DFT results

Crystal; Symmetry; Theory; Volume [Å³ per atom]
Ba2AgNi3F12; C2/m; r2SCAN+U; 14.2